Within revTPSS, Na<sub>3</sub>TeF (space group Pm-3m, no. 221) ((001) in-plane biaxial strain of +1%) is found to have a directionally averaged hole effective mass (harmonic mean) of 0.795 mₑ, an E<sub>strain</sub> of -0.014 meV atom⁻¹ and a ⟨σ<sub>∥</sub>⟩ (tension positive) of 0.665 GPa.
Within LDA, C<sub>14</sub>H<sub>22</sub>CuN<sub>4</sub> (space group P-1, no. 2) (remark: doubtful) is found to have a directionally averaged hole effective mass (harmonic mean) of 7.008 mₑ.
Within optB88-vdW, SiCl<sub>3</sub> (space group R-3, no. 148) ((0001) in-plane biaxial strain of -0.8%) (remark: doubtful) is found to have a directionally averaged hole effective mass (harmonic mean) of 2.157 mₑ.
Within r2SCAN, KYS<sub>2</sub> (space group R-3m, no. 166) (in the unit cell of KLaS<sub>2</sub>) is found to have a directionally averaged hole effective mass (harmonic mean) of 1.943 mₑ, a G<sub>Hill</sub> of 22.82 GPa, a Hill-averaged Young's modulus of 53.38 GPa, an elastic constant C<sub>11</sub> of 67.95 GPa and an elastic constant C<sub>12</sub> of 11.97 GPa.
CdHgS<sub>2</sub> (space group Pna2<sub>1</sub>, no. 33) was studied in r2SCAN, where its directionally averaged hole effective mass (harmonic mean) equals 0.247 mₑ.
Within PBEsol+D3(BJ), MgCd3SeTe3 (space group P3m1) is found to have a directionally averaged hole effective mass (harmonic mean) of 0.222 mₑ.
Within rev-vdW-DF2, As<sub>2</sub>S<sub>3</sub> (space group P-1, no. 2) (+1.5% strain along the [010] axis, no transverse cell relaxation) is found to have a directionally averaged hole effective mass (harmonic mean) of 1.313 mₑ, an E<sub>strain</sub> of 0.337 meV atom⁻¹ and a uniaxial stress σ (positive in tension) of 0.372 GPa.
kyanite (Al<sub>2</sub>SiO<sub>5</sub>) ((001) biaxial strain, ε<sub>∥</sub> = +2%, ε<sub>⊥</sub> = 0) was studied in PBEsol (remark: doubtful: a label or description may not fit the structure that was computed), where its directionally averaged hole effective mass (harmonic mean) equals 2.707 mₑ, its E<sub>strain</sub> equals 8.809 meV atom⁻¹ and its ⟨σ<sub>∥</sub>⟩ (tension positive) equals 7.772 GPa.
GaB<sub>4</sub>As<sub>3</sub>PSb (space group P1, no. 1) (under 6 GPa pressure) was studied in PBEsol, where its directionally averaged hole effective mass (harmonic mean) equals 0.231 mₑ.
CH7N7O4 (space group Pc) (+1.5% biaxial strain in the (001) plane) was studied in rVV10 (remark: doubtful), where its directionally averaged hole effective mass (harmonic mean) equals 4.655 mₑ.
Within PBEsol, CaPb2S3 (space group I4/mmm) is found to have a directionally averaged hole effective mass (harmonic mean) of 0.178 mₑ, a G<sub>Hill</sub> of 33.05 GPa, a Hill-averaged Young's modulus of 83.80 GPa, an elastic constant C<sub>11</sub> of 104.9 GPa and an elastic constant C<sub>12</sub> of 57.75 GPa.
Within MS-PBEl, Sr<sub>2</sub>Ca<sub>2</sub>Sb<sub>2</sub>S (space group I4/mmm, no. 139) (sheared by +4.5% between the [001] and [110] axes) is found to have a directionally averaged hole effective mass (harmonic mean) of 0.370 mₑ, an E<sub>strain</sub> of 4.037 meV atom⁻¹ and a shear stress component of 0.843 GPa.